Computed values

According to r2SCAN+rVV10, copper chromium selenide (Cu2CrSe4) [I-42m, #121] has an electron mass m* in the basal (ab) plane of 1.7 mₑ and an electron effective mass along the c axis of 1.8 mₑ.
At the r2SCAN+rVV10 level, C3H5KN2O5 [Pnnm] shows an electron effective mass along the c axis of 5.0 mₑ, a me* along a of 5.3 mₑ and an electron m* (∥ b) of 27 mₑ.
According to DFT-r2SCAN, Mn2GeS4 [Pnma] has an electron m* (∥ b) of 0.90 mₑ, an electron effective mass along the c axis of 1.5 mₑ and a me* along a of 4.6 mₑ.
According to r2SCAN+rVV10, rubidium bismuth uranium selenide (Rb3Bi3USe8) [R-3m, #166] has an electron mass m* in the basal (ab) plane of 7.4 mₑ and an electron effective mass along the c axis of 19 mₑ.
At the DFT-r2SCAN level, K5Pr4Si4O16F [I-4] shows an electron mass m* in the basal (ab) plane of 1.2 mₑ and an electron effective mass along the c axis of 0.79 mₑ.
At the r2SCAN+U level, Ag4Ni3Sb2O10 [C2/m, #12] shows an effective electron mass along c* of 0.33 mₑ, an electron m* (∥ b) of 0.51 mₑ and a me* along a of 0.55 mₑ.
According to DFT-r2SCAN, K2Cd(CO3)2 [R-3m] has an electron mass m* in the basal (ab) plane of 0.49 mₑ and an electron effective mass along the c axis of 1.1 mₑ.
According to r2SCAN+rVV10, Tl3ICl2 [Immm, #71] has an electron effective mass along the c axis of 0.34 mₑ, a me* along a of 0.35 mₑ and an electron m* (∥ b) of 0.41 mₑ.